Computed values

With PBEsol, we obtain for nickel substituting for hafnium in cotunnite hafnium(IV) oxide (1 out of 8) a length of lattice vector a of 5.607 Å, a b lattice parameter of 3.255 Å, a cell length c of 6.405 Å, an average distance from the impurity site to the 9 nearest atoms of 2.286 Å and a volume change per atom of -0.551 %.
With rev-vdW-DF2, we obtain for a 2D sheet of LuScS2Br2 (Pmm2, orthorhombic) (2 layers thick) (remark: doubtful) an IP of 6.86 eV.
With TM, we obtain for a neutral hafnium vacancy defect in HfTiIr4Zn2 (P4/mmm, tetragonal) (32-atom host supercell, chemical potentials taken from the elemental phases) (remark: doubtful: it includes the strain energy of another functional's geometry) a formation energy of 5.62 eV.
Calculations on Ta2Nb4Si5 (C2/c, monoclinic) with r2SCAN yield a length of lattice vector a of 9.462 Å, a b lattice parameter of 16.75 Å and a cell length c of 5.208 Å.
With r2SCAN, we obtain for the (100) face of AgSn4Sb5 (I4/mmm, tetragonal) (t_film = 8.5 Å) a surface energy σ of 0.27 J m⁻².
With HSE06, we obtain for the (101) surface of Ti4FeZn (P4/mmm) (11.3 Å film) a theoretical energy band gap of 0.00 eV.
Calculations on TiIrSi (Pnma, orthorhombic) with r2SCAN+rVV10 yield a DOS near EF (about ±0.4 eV) of 0.607 states/eV per atom.
Calculations on In substituting for Al (14-fold site) in ScTiNi4Al2 (P4/mmm) (1 in 8) with r2SCAN yield a length of lattice vector a of 4.200 Å, a cell length c of 5.993 Å, an average distance from the impurity site to the 14 nearest atoms of 2.837 Å and a volume change per atom of 1.426 %.
Calculations on a sheet of Bi5SbS4Te5 (Cm) (2 layers) with LDA yield an IP of 5.73 eV.
Calculations on nitrogen substituting for oxygen in RbAgO2 (Pmmm, orthorhombic) (1 out of 16) with optB86b-vdW yield a net spin magnetization integrated over the cell of 1 μ_B and a maximum local spin moment of 0.583 μ_B.
Calculations on Ti5SeS3 (Cm, monoclinic) with TM yield a DOS near EF (about ±0.4 eV) of 0.746 states/eV per atom.
With r2SCAN+SOC, we obtain for TaRh4Al5 (P4/mmm) a DOS near EF (about ±0.2 eV) of 0.292 states/eV per atom.
With PBEsol, we obtain for SrMgAl2Si2 (P-3m1, trigonal) a DOS near EF (about ±0.4 eV) of 0.306 states/eV per atom and a ΔE_mix vs. P6/mmm SrMgSi4 and P6/mmm SrMgAl4 of -94.72 meV/atom.
Calculations on a neutral tin vacancy defect (next to 1 Co and 8 Sn) in CoSn8 (P31m, trigonal) (27-atom supercell) with r2SCAN yield a DOS near EF (about ±0.4 eV) of 0.536 states/eV per atom.
With HSE06, we obtain for platinum substituting for iron in CaMnFeSi2 (I-4m2, tetragonal) (1 out of 5) a DOS near EF (about ±0.4 eV) of 0.375 states/eV per atom, a spin polarisation in the vicinity of the Fermi level of 5.63 %, a net spin magnetization integrated over the cell of 26.35 μ_B and a maximum local spin moment of 3.612 μ_B.
With PBEsol, we obtain for the (110) surface of Ti2CoCu (P4mm) (8.6 Å film) a workfunction of 4.30 eV.
Calculations on CoSI (C2/m, monoclinic) with PBEsol+DMFT yield a highest long-lived on-site d-electron moment in the paramagnetic (PM) phase of 0.066 μ_B and a maximum instantaneous local moment of a d shell of 1.327 μ_B.
With optB88-vdW, we obtain for a neutral In vacancy (site 1 of 2) in CdIn2SeTe3 (P1) (35-atom cell) (remark: doubtful) a theoretical largest gap near EF of 0.342 eV.
Calculations on W substituting for Gd in M-type GdTaO4 (C2/c) (1 in 4) with PBEsol yield a net spin magnetization integrated over the cell of 24 μ_B and a maximum local spin moment of 6.870 μ_B.
With r2SCAN, we obtain for the (311) face of IrSn2 (Fm-3m, cubic) (t_film = 7.7 Å) a surface energy σ of 1.22 J m⁻².
Calculations on a sheet of HfTiS4 (C2/m) (1 layer) with SCAN+rVV10 yield a theoretical direct gap Eg,dir of 0.722 eV.
With r2SCAN, we obtain for the (010) face of HfCoSi3 (Cmmm, orthorhombic) (t_film = 10.2 Å) a surface energy σ of 2.25 J m⁻².
Calculations on magnesium substituting for hafnium in hafnium triselenide (HfSe3) (P2_1/m, monoclinic) (1 out of 8) with MS0 yield a DOS near EF (about ±0.4 eV) of 0.293 states/eV per atom.
Calculations on BaSiTe3 (P-1, triclinic) with SCAN+rVV10 (remark: doubtful: it includes the strain energy of another functional's geometry) yield an enthalpy of formation of -0.81 eV atom⁻¹.